Simulation summary

Formula	Space group	Case	Method	Result
tetragonal Bi3In5	I4/mcm	uniaxial strain ∥ [110]: +1.5%	r2SCAN	N(E) within ~0.4 eV of EF 0.477 states/eV per atom; energy relative to the unstrained structure 0.383 meV/atom; applied uniaxial stress (σ > 0 for tension) 0.235 GPa
trigonal Nb3Ta3C2As4	P-3m1	-	rev-vdW-DF2	N(E) within ~0.4 eV of EF 0.702 states/eV per atom
Mg5Co9P7	P-6	+2% uniaxial strain along [0001]	SCAN	N(E) within ~0.4 eV of EF 0.614 states/eV per atom
trigonal Al10MoW	P312	uniaxial strain ∥ [11-20]: -1.5%	r2SCAN	N(E) within ~0.4 eV of EF 0.171 states/eV per atom